Computed values

Q: What does r2SCAN+U give for In3Cr5O12 (I213)?
A: The smallest energy separation to the next band among states near the valence band maximum is 0.00 eV, the hole effective mass in the lightest direction is 24.36 m_0, the mh* along the heaviest direction is 24.36 m_0, the vertical energy spacing from the valence band edge to the next band below is 0.04 eV, the abs(Ec↑ − Ec↓) is 0.16 eV and the splitting between the spin-up and spin-down valence band maxima is 1.16 eV.

Task: estimate the r2SCAN+rVV10 result for BaC4O4 (barium squarate) (C2/m, no. 12).
Answer: static relative permittivity 7

Task: estimate the r2SCAN+rVV10, harmonic result for Ba1 Li1 Sb1 (P63/mmc, no. 194) (element: Ba).
Answer: single-axis r.m.s. atomic displacement √⟨u²⟩ of Ba at T = 298 K (r2SCAN with van der Waals correction) 0.112 angstrom

Task: estimate the r2SCAN+rVV10 result for Cs2SbAs2 (C2/m).
Answer: D_calc 4.36 g/cm³, energy relative to competing phases 90 meV atom⁻¹ and cohesive energy (E_coh) 2.57 eV/atom

Q: What does r2SCAN meta-GGA give for In3 Pd2 Pt4 Y3 (P-3m1, no. 164)?
A: The E_f is -1.0 eV/atom.

Q: What does r2SCAN meta-GGA give for Ge2 Mg1 Tm2 (P4/mbm, no. 127) (remark: 4f moments left out)?
A: The magnetization M is 0.0 Bohr magnetons per atom.

Task: estimate the r2SCAN meta-GGA result for Ti4Cu3 (P6/mmm).
Answer: maximum on-site magnetic moment 0.23 μB, spontaneous magnetization 0.00 T, Fermi-level spin polarization magnitude 0.0 % and energy by which FM order is favored over the best competing order -1 meV per magnetic atom

Q: What does r2SCAN+rVV10 give for Ge1 Na2 S4 Zn1 (I-4, no. 82)?
A: The E_f is -1.0 eV/atom.

Task: estimate the r2SCAN+rVV10 result for LaBr4O2(ClO2) (Pc).
Answer: cell volume per atom 20 Å3/atom

Q: What does r2SCAN meta-GGA give for CaCl (calcium(I) chloride) (P4/nmm, no. 129)?
A: The D_calc is 1.86 g/cm³, the energy relative to competing phases is 197 meV atom⁻¹, the cohesive energy (E_coh) is 3.54 eV/atom and the density of states at the Fermi energy is 0.38 per eV per atom.

Task: estimate the r2SCAN meta-GGA result for Ca3Cd2N (P-3m1).
Answer: E_f -0.5 eV/atom

Q: What does r2SCAN meta-GGA give for Al1 Nb1 Zn2 (P4/mmm, no. 123)?
A: The D_calc is 6.93 g/cm³, the energy relative to competing phases is -27 meV atom⁻¹, the cohesive energy (E_coh) is 3.57 eV/atom and the density of states at the Fermi energy is 0.21 per eV per atom.